the gas-phase DEA channel Al(O<sub>2</sub>CH)<sub>3</sub> + e⁻ → Al(O<sub>2</sub>CH)<sub>2</sub> + O<sub>2</sub>CH⁻ was studied in B2GP-PLYP-D3(BJ)//ωB97X-D3(BJ) (remark: not checked against measurements), where its thermochemical threshold E<sub>th</sub>(0 K) equals 2.52 eV.

Within rev-vdW-DF2, the band of the Al-O stretch of OH bonded to two Al (the lower in wavenumber of 2 such; 2 modes per cell) at the reacting site after the step O-H* + MoOCl4 → O-MoOCl3* + HCl on hydroxylated α-Al<sub>2</sub>O<sub>3</sub>(0001) surface with 15.3 bridging OH groups per nm² (slab model with a cell area of 1.4 nm²) (remark: such values missed their lab check in r2SCAN+rVV10; the product may have lower forms; less sure, as it couples to atoms that were held) is found to have an intensity-weighted mean harmonic frequency of 661 1/cm.

Within r2SCAN, the (22-41) twin grain boundary in WC-structured WC (remark: not checked against measurements) is found to have a work of separation W<sub>sep</sub> to relaxed, clean crystal surfaces of 4.47 J m-2 and a bulk work of separation W<sub>sep</sub> for the same planes as the GB of 8.65 J m-2.

Within r2SCAN, a regular As-As bond near the Al<sub>2</sub>O<sub>3</sub>/As-terminated In<sub>0.5</sub>Ga<sub>0.5</sub>As(001) interface (1.2 Å into the In0.5Ga0.5As from interface 1, the upper As-terminated (001) face of In0.5Ga0.5As against Al2O3, total charge 0, reaction: among the atoms of As-As + HF, a step that breaks As-As, Al-O and F-H and forms As-As, As-H, Al-F and Al-F) (remark: one path at one site in one model; a more direct path may be much lower; an end point may not be fully relaxed; the path dips below its start; only H's modes are counted, with one too many at the saddle; not checked against measurements) is found to have a zero-point energy correction to the forward activation energy, with hydrogen of -0.026 eV, a ZPE correction to the forward barrier (D) of -0.019 eV, a ΔZPE‡_rev (H) of 0.030 eV, a ΔZPE of the reverse barrier with deuterium of 0.021 eV, a ZPE(final state) − ZPE(initial state), H isotope of -0.057 eV and a ΔZPE of reaction for D of -0.040 eV.

Within transition-state theory on rev-vdW-DF2//r²SCAN+rVV10, the reaction O-Hf(OiPr)3* + H2O → O-Hf(OH)(OiPr)2* + iPrOH (co-reactant's ligand exchange; following O-H* + Hf(OiPr)4 → O-Hf(OiPr)3* + iPrOH; the grafted Hf is bonded to one O and one OH of the surface) on α-cristobalite SiO<sub>2</sub>(101) with 4.9 Q3 silanols (single Si-OH) per nm² (1.63 nm² simulation cell) (remark: r2SCAN+rVV10 missed its lab check on barriers; the products lie above the transition state; the reference surface relaxed to a lower form) is found to have a base-10 logarithm of the per-site rate (s⁻¹, per free site) of barrier crossing from the gas at 1 Torr and 400 °C of 4.8, a log10 k<sub>ads</sub>→TS (k in s⁻¹) at 100 °C of 8.3, a log10 k<sub>ads</sub>→TS (k in s⁻¹) at 200 °C of 9.2, a log10 k<sub>ads</sub>→TS (k in s⁻¹) at 300 °C of 9.8 and a log10 k<sub>ads</sub>→TS (k in s⁻¹) at 400 °C of 10.2.

A Zn atom (bonded to 4 O; 2.98 Å from the defect) at an O vacancy holding one H (charge +1; as H on metal; the missing O was bonded to 1 In, 1 Ga and 2 Zn; nearest metals Ga at 1.7 Å, In at 2.2 Å, Zn at 2.9 Å, Zn at 3.0 Å and Zn at 3.0 Å) in amorphous indium gallium zinc oxide with an atomic ratio of In:Ga:Zn = 3:1:2 was studied in LAK on r²SCAN geometries (remark: such values missed their lab check; a learned potential made the glass; includes a lasting rearrangement of the glass), where its ⁶⁷Zn quadrupole coupling constant (C_Q) equals -19.0 MHz.

Within r²SCAN-D4//ωB97X-D3(BJ), the dissociation of AcOH into CH<sub>2</sub>C(O)OH and H in the gas phase (parent molecule: acetic acid) (remark: not checked against measurements) is found to have a bond cleavage energy at 0 K of 3.96 eV.

Within r²SCAN+rVV10, a surface O atom (bonded to 4 Zr; 2.0 Å below the surface's top heavy atom; one of 4 alike) of clean m-ZrO<sub>2</sub>(001) (remark: the surface is metastable, as it has a lower form) is found to have a minimum bond distance r<sub>min</sub>(O–Zr) of 2.07 angstrom and a maximum bond distance r<sub>max</sub>(O–Zr) of 2.47 angstrom.

the aqueous equilibrium C6H21N4³⁺ ⇌ C6H20N4²⁺ + H⁺ (ligand, in any protonation state: triethylenetetramine) was studied in ωB97M-V/C-PCM//B3LYP-D4 with no outer waters and a literature proton hydration energy (remark: the same calculation in ωB97M-V/SMD missed its lab check), where its acid dissociation constant (pKa) at 25 °C equals 0.1.

An O atom (bonded to 2 Ga and 2 Zn; to 2 Ga and 1 Zn without the defect; 2.49 Å from the defect) at an O vacancy (charge 0; the missing O was bonded to 2 Ga and 2 Zn; nearest metals Ga at 1.4 Å, Ga at 1.6 Å, Zn at 2.1 Å, Zn at 2.6 Å and Ga at 3.4 Å) in amorphous Ga-Zn oxide (Ga:Zn = 2:1) was studied in r2SCAN (remark: such values missed their lab check; a learned potential made the glass; the sign means little, as η is near 1), where its ¹⁷O quadrupole coupling constant (C_Q) equals 4.12 MHz and its EFG asymmetry parameter η equals 0.91.

the gas-phase reaction Ir(acac)3 + HF → IrF(acac)2 + Hacac (acac: acetylacetonato) was studied in PBE0-D3(BJ) (remark: not checked against measurements; the saddle lies below the separated products; the barrier from the reactants' complex may be much higher), where its H<sub>TS</sub> − ΣH(separated reactants) at 298 K, one step equals 112.9 kJ mol⁻¹ and its ΔS<sub>act</sub> at 298 K, 1 bar (one step, reactants at infinite separation) equals -126 J/(mol K).

Within CCSD(T) with measured sublimation enthalpies and rev-vdW-DF2's formation energy of the solid, NiSi<sub>2</sub>(s) formation via Ni(PF<sub>3</sub>)<sub>4</sub>(g) + 2 SiH<sub>2</sub>Cl<sub>2</sub>(g) → NiSi<sub>2</sub>(s) + 4 PF<sub>3</sub>(g) + 4 HCl(g) is found to have a reaction enthalpy at 298 K of 3.39 eV.

Within r²SCAN+rVV10, the etch step *TiF2 + HCl(g) → *TiF2-Cl + H (on 1 O) (HCl splitting its H-Cl bond) on fluorinated rutile TiO2(110), with 5.2 terminal F and 5.2 bridging F per nm² (at a site where one Ti atom starts bonded to O at 1.86, O at 1.90, O at 1.90, O at 2.02, F at 1.97, F at 1.97 Å, 1.15 nm² cell) (remark: sensitive to the slab's thickness; the surface is metastable, as it has a lower form) is found to have a q<sub>Bader</sub>(Ti, reacting atom) at the TS of 2.36 e, a q<sub>Bader</sub>(O, reacting atom) at the TS of -1.26 e, a q<sub>Bader</sub>(Cl, reacting atom) at the TS of -0.46 e and a q<sub>Bader</sub>(H, reacting atom) at the TS of 0.55 e.

The reaction [C2H4O]H* + MoO2Cl2 → [C2H4O]MoO2Cl* + HCl at a full inhibitor layer of ethanol (bound by EtOH → C2H5O* + ½ H2; 4.2 per nm²) on bare Pt(111) (1.67 nm² cell) was studied in optB88-vdW//r²SCAN+rVV10 (remark: not checked against measurements; the reference layer relaxed to a lower form; the separated products may be too high), where its reaction energy from the separated reactants to the separated products equals -0.16 eV.

Sc-doped wurtzite GaN with Sc on 33.3% of cation sites ((0001) film, +2% biaxial strain, one Ga<sub>32</sub>Sc<sub>16</sub>N<sub>48</sub> SQS) was studied in r2SCAN (remark: not checked against measurements), where its static dielectric constant in the c-plane, strain-clamped equals 11.22 and its low-frequency dielectric constant for E ∥ c, clamped cell equals 14.77.

an intermediate of the gas-phase reaction Zr(N(CH3)2)4 + cyclo[NHSiH2NHSiH2] → Zr(NHSiH2NHSiH2N(CH3)2)(N(CH3)2)3 (singlet, with both the old and the new bonds; second reactant: a molecular model of a silazane ring of two Si; surface modeled: silicon nitride) was studied in ωB97M-V//ωB97X-D3(BJ) (remark: not checked against measurements; a structure keeps a stray imaginary mode), where its 298 K enthalpy referenced to the isolated reactants equals -78.6 kJ mol⁻¹.

Cl-doped amorphous Ga-Zn-O (one Cl_O, Ga:Zn = 1:5) (O site, d(O–Zn) = 1.90, 1.95, 1.99, 2.06 Å in the pristine structure) was studied in HSE06 (remark: a learned potential made the glass; not checked against measurements; one site in one model), where its incorporation energy of ½Cl<sub>2</sub> into the O vacancy (initial charge 0, final charge +1, Fermi energy at the CBM, negative if exothermic) equals -1.89 eV and its incorporation energy of ½Cl<sub>2</sub> into the O vacancy (initial charge +2, final charge +1, Fermi energy at the CBM, negative if exothermic) equals -2.51 eV.

Ar trapped at a vacancy in Mo (Im-3m) (vacancies in equilibrium, under 1 bar of Ar, if no compound forms) was studied in r²SCAN+rVV10 on rescaled r²SCAN geometries (remark: not checked against measurements), where its log₁₀ solubility of Ar (Ar/host atomic ratio) at 100 °C equals -119.3, its log₁₀ solubility of Ar (Ar/host atomic ratio) at 400 °C equals -68.8 and its log₁₀ solubility of Ar (Ar/host atomic ratio) at 800 °C equals -45.4.

A surface Ir atom (bonded to 9 Ir, and to C of the adsorbate; 0.1 Å above the adsorbate-free surface's top heavy atom) beside reacted AlHMe2 (split into CH3Al (on Ir), H (on Ir) and CH3 (on Ir)) on clean (111) surface of iridium (adsorbate coverage of 0.98 per nm²) was studied in RPBE ΔSCF on r²SCAN+rVV10 geometries (remark: its lab check passed, but had no case like this; other products may be lower), where its binding energy of the Ir 4f7/2 photoemission line (zero at the Fermi level, calibrated using one measured line) equals 60.51 eV and its Ir 4f7/2 BE shift from the substrate signal equals -0.30 eV.

Within ωB97M-V/SMD//B3LYP-D4 with no outer waters, the aqueous conversion of [Ru(OH)4(H2O)2] (octahedral, triplet) to [Ru(OH)4(H2O)2] (octahedral, singlet) (remark: not checked against measurements) is found to have a ΔG° at 25 °C of 23.1 kJ mol⁻¹.

Within r²SCAN+rVV10 on rev-vdW-DF2 geometries, an ordered monolayer of the sulfonic acid C12H26O3S (R-SO3H → RSO3* + ½ H2, R = dodecyl) on (111) face of bare copper (Γ = 4.55 molecules nm⁻², 1/cell) (remark: this kind of calculation missed its lab check; such changes were mostly too negative) is found to have a work function change upon coating of -1.50 eV.

Sc-doped wurtzite AlN with Sc on 16.7% of cation sites (fully relaxed, single Al<sub>40</sub>Sc<sub>8</sub>N<sub>48</sub> SQS) was studied in r²SCAN+rVV10, where its ECN of Al equals 4.0, its average bond distance of Al to its bonded neighbors equals 1.898 angstrom, its ECN of Sc equals 4.0, its average bond distance of Sc to its bonded neighbors equals 2.064 angstrom, its ECN of N equals 3.9 and its average bond distance of N to its bonded neighbors equals 1.915 angstrom.

Within PBE0-D3(BJ)/SMD//B3LYP-D4, silicon–oxygen bond hydrolysis by H2O(l) in hydrogen silsesquioxane modeled as the SiH<sub>2</sub>(OSiH<sub>3</sub>)–OSiH<sub>3</sub> cluster (associative pathway in pure water, 3 extra explicit H2O) (remark: this method missed its lab check) is found to have a Gibbs free energy of the reactant complex relative to the separated reactants at 25 °C of 24.4 kJ mol⁻¹, a Gibbs free energy of the first intermediate (adduct) relative to the separated reactants at 25 °C of 47.8 kJ mol⁻¹, a ΔG of TS2 vs. separated reactants (H transfer, 25 °C) of 69.0 kJ mol⁻¹, a ΔG(IM2) relative to isolated reactants (adduct, T = 25 °C) of 67.9 kJ mol⁻¹ and a ΔG(separated reactants → product complex) at 25 °C of 25.8 kJ mol⁻¹.

Within HSE06 on r²SCAN geometries (VASP), an interstitial gold atom at an extrinsic-type stacking fault lying in the (111) plane of Si (elemental silicon) (Fd-3m, No. 227) (charge state +1, relative to its most stable bulk site) (remark: not checked against measurements) is found to have an E<sub>site</sub> at d = 1.7 Å from the fault center (next to 6 Si) of -0.124 eV.